| Compound | Case | Functional | Remark | Energy relative to the polar phase [meV per 10-atom cell] |
|---|---|---|---|---|
| single CuInP2S6-type layer of CuInP2S6 | at +2% biaxial strain, in a form with no polar shift, on the polar form's lattice | DFT-PBEsol | not checked against measurements | 286.59 |